Formula, Symmetry, Case, measured, Method, Remark, Result
ZrVMo2N4, P2/m, "ordered, space group P2/m, 44% unlike pairs", -, GGA-PBEsol, -, average volume per atom 10.0 Å^3/atom
Ba3SrFe2O9, P-3m1, -, -, GGA-PBEsol, without LO-TO splitting, maximum zone-center phonon frequency (no LO-TO splitting) 750 cm-1
ordered Mg0.25Hg0.5Zn0.25Se, Aem2, -, -, GGA-PBEsol, doubtful, orientationally averaged effective hole mass (harmonic average) 0.122 m_e
ordered ZnSn0.5Ge0.5N2, Pmn21, "under biaxial strain of +2.25% in the (010) plane, other dimensions fixed", -, HSE06 hybrid DFT, -, "calculated E_g (direct) 1.760 eV; strain energy 14.89 meV/atom; average in-plane normal stress (+ tensile, − compressive) 8.393 GPa"
TiRhAuSn, F-43m, -, -, HISS, -, "near-Fermi-level density of states (DOS, window half-width ≈ 0.2 eV) 0.462 states/eV per atom; mean Fermi velocity ⟨v_F⟩ 4.841 10⁵ m/s"
Ti4Co3IrAs4, P-43m, -, -, r2SCAN meta-GGA, doubtful: two programs disagree under PBEsol, imaginary part of the refractive index at 589 nm 0.564
TaCu, P21/m, -, -, PET-OMat-S (machine-learned potential), -, bulk modulus K 173 GPa
Sr2Al2Te5, P-3m1, constrained to the Ca2Al2Te5 lattice, -, rev-vdW-DF2, doubtful: the gap is so narrow that the bands may be inverted, orientationally averaged effective hole mass (harmonic average) 0.439 m_e
CsRuO3, P21/c, -, -, r2SCAN meta-GGA, not the ground state; doubtful: it includes the strain energy of another functional's geometry, ΔH_f -1.42 eV per atom
15R-ZnS, R3m, -, "ZnS (phase not stated): electronic permittivity 5.1 (square of refractive index); ZnS (sphalerite, F-43m): refractive index 2.37 (at 589 nm); ZnS (wurtzite, P63mc): size of the birefringence 0.004 (single crystal, at 1400 nm)", r²SCAN+D3(BJ), -, average high-frequency dielectric constant 5.412; direction-averaged n(0) 2.326; optical birefringence (extraordinary minus ordinary) 0.010
RuAgCo2Al4, I4/mmm, -, -, BEEF-vdW, -, average volume per atom 13.3 Å^3/atom
In2Ru, P4/mmm, -, -, GGA-PBEsol, -, average volume per atom 20.6 Å^3/atom
Hf4GaO8, F-43m, -0.5% equibiaxial strain in (001), -, CHGNet 0.3.0 (machine-learned potential), -, "strain energy 0.087 meV/atom; average in-plane normal stress (+ tensile, − compressive) -0.217 GPa"
C5H5FBrN, P21/m, -, -, rVV10, -, frequency of the lowest Γ-point optical mode (negative values denote imaginary frequencies) 39.92 cm-1
Ga2SSe2, C2/m, constrained to the Sc2SSe2 lattice, -, AM05, -, conduction-band effective mass 0.41 m_e
Mg2Zn3Te2O3, P1, -, -, r2SCAN meta-GGA, -, orientationally averaged effective hole mass (harmonic average) 1.221 m_e
Ta3TiMn8Ga4, Pm-3m, -, -, GGA-PBEsol, -, calculated band-gap energy 0.00 eV
Cs3VTe4, I-43m, -, -, evGW@r²SCAN, -, calculated band-gap energy 3.26 eV
Ti3Sn, Pm-3m, -2.4% biaxial strain in the (110) plane, -, MS-B86bl, -, average volume per atom 17.4 Å^3/atom
V2GaS4, I41/amd, -, -, PET-OMat-S (machine-learned potential), -, shear modulus (VRH average) 32.36 GPa; E_VRH 86.58 GPa; Poisson's ratio from the Hill-averaged bulk and shear moduli 0.338; longitudinal sound velocity v_l (polycrystalline) 5.871 km/s; transverse sound velocity v_t of the polycrystalline aggregate 2.906 km/s; Debye temperature derived from elastic moduli 366.8 K
EuCuSF, P4/nmm, uniaxial strain ∥ [001]: +1%, -, GGA-PBEsol, -, net spin moment 1.75 μ_B/atom
Gd2CoAl4Ge2, I4/mmm, -, -, GGA-PBEsol, -, "near-Fermi-level density of states (DOS, window half-width ≈ 0.2 eV) 0.343 states/eV per atom; degree of spin polarisation around E_F -27.98 %; maximum local spin moment 6.811 μ_B"
Sc2Bi2Sb2Se9, Cm, -, -, optB88-vdW, doubtful, conduction-band effective mass 0.52 m_e
Cs4AuH3, Fmmm, Fmmm order, -, HSE06 hybrid DFT, -, crystal density 3.975 g/cm3; average nearest-neighbor distance 3.274 angstrom; lattice constant a 9.610 angstrom; cell length b 13.41 angstrom; c 18.97 angstrom